{"formula": "tetragonal LaIrGa₆", "sg": "#123", "case": "193Ir Mössbauer spectrum", "xc": "r2SCAN", "ΔE_Q(Ir) [mm/s]": 0.93, "electric field gradient V_zz at Ir [×10²¹ V/m²]": 6.03, "asymmetry parameter η of the Ir EFG tensor": 0.00}
{"formula": "tetragonal MnPd₁₂Sn₃", "sg": "#123", "xc": "r2SCAN+SOC", "Mn orbital magnetic moment (spin quantization axis along c) [μ_B]": 0.014, "orbital moment of Mn for a-axis magnetisation [μ_B]": 0.015}
{"formula": "tetragonal Mg₂Rh₅GeB₂", "sg": "#127", "xc": "r2SCAN+SOC", "remark": "The undoped crystal's own electrons and holes change the coefficient by 10 μV/K or more up to 10²⁰ per cm³ at 300 K, up to 10²¹ at 600 K and up to 10²¹ at 900 K, and the second set's often at heavier doping and lower temperature too. Those values hang on the overlap, and on giving electrons and holes the same relaxation time. r2SCAN can close a real gap", "undoped Seebeck coefficient at 300 K in the density-of-states scattering model [uV/K]": 13}
{"formula": "rhombohedral SrNiF₆", "sg": "#166", "case": "p-type transport", "xc": "HSE06+SOC", "Seebeck coefficient α for a doping density of 1e+18/cm³ at 600 K [uV/K]": 759, "Seebeck coefficient α for a doping density of 1e+19/cm³ at 600 K [uV/K]": 561, "Seebeck coefficient α for a doping density of 1e+20/cm³ at 600 K [uV/K]": 364, "Seebeck coefficient α for a doping density of 1e+21/cm³ at 600 K [uV/K]": 180}
{"formula": "Bi₂O₃ (010) (P2₁/c) contacted by Ru₂B₃ (10-12) (P6₃/mmc)", "xc": "r2SCAN+rVV10 with HSE06 band edges", "remark": "this method failed a lab check: a barrier's change between two metals on one substrate", "E_c − E_F at the interface [eV]": 0.94}
{"formula": "GaAs/GaP₁₋ₓSbₓ (x = 0.375) heterojunction (substrate: GaAs(110))", "xc": "HSE06+SOC", "CBO (GaP₀.₆₂₅Sb₀.₃₇₅ − GaAs) [eV]": 0.317, "calculated energy gap of GaP₀.₆₂₅Sb₀.₃₇₅ [eV]": 1.362}
{"formula": "orthorhombic Ba₄RhSbO₈", "sg": "#65", "case": "substitutional tungsten on the antimony site (W_Sb), growth conditions giving the lowest defect formation energy", "xc": "r2SCAN with HSE06 band edges", "remark": "further charges may be stable", "formation energy in the +1 charge state with the Fermi level at the valence band maximum [eV]": -0.92}
{"formula": "tetragonal Ti₂MoMn", "sg": "#123", "xc": "r2SCAN+SOC", "magnetocrystalline anisotropy constant [MJ/m³]": 0.48, "magnetocrystalline anisotropy energy [meV per magnetic atom]": 0.19}
{"formula": "DyUSe4", "sg": "C2/m", "xc": "r2SCAN+rVV10", "remark": "4f levels left out", "formation energy per atom including spin-orbit coupling [eV per atom]": -1.649}
{"formula": "hexagonal V₄AuGeC₂", "sg": "#187", "xc": "r2SCAN", "electric field gradient V_zz at Au [×10²¹ V/m²]": -21.5, "asymmetry parameter η of the Au EFG tensor": 0.00, "abs(C_Q) for Au [MHz]": 285, "highest Au NQR frequency [MHz]": 142}
{"formula": "Ag (001)/AlPO₄ (10−12) interface", "xc": "r2SCAN+rVV10 with HSE06 band edges", "E_c − E_F at the interface [eV]": 3.03}
{"formula": "tetragonal Sc₅Mg₂Ir₂Pd", "sg": "#127", "case": "193Ir Mössbauer spectrum", "xc": "r2SCAN", "ΔE_Q(Ir) [mm/s]": -3.24, "electric field gradient V_zz at Ir [×10²¹ V/m²]": -19.7, "asymmetry parameter η of the Ir EFG tensor": 0.63}
{"formula": "BaPt2CuZn4", "sg": "R-3m", "xc": "r2SCAN", "electric field gradient V_zz at Pt [×10²¹ V/m²]": 6.16, "asymmetry parameter η of the Pt EFG tensor": 0.00}
{"formula": "orthorhombic Ca₂La₃Zn₃", "sg": "#71", "xc": "r2SCAN", "crystal binding energy relative to isolated atoms [eV per atom]": 2.75, "Fermi-level density of states [per eV per atom]": 0.73, "unenhanced Sommerfeld coefficient γ [mJ/(mol K²)]": 13.76, "crystallographic density D_x [g/cm³]": 4.80}
{"formula": "hexagonal La₃CuSiS₇", "sg": "#173", "xc": "r2SCAN+SOC", "intrinsic carrier concentration at 900 K [cm^-3]": 1.5e+15}
{"formula": "Nb2Mn3Ru", "sg": "C2", "case": "99Ru Mössbauer spectrum", "xc": "r2SCAN", "Ru isomer shift δ (vs. Ru metal) [mm/s]": 0.21, "electric quadrupole interaction parameter eQV_zz for ruthenium [mm/s]": -0.09, "electric field gradient V_zz at Ru [×10²¹ V/m²]": -1.14, "asymmetry parameter η of the Ru EFG tensor": 0.16}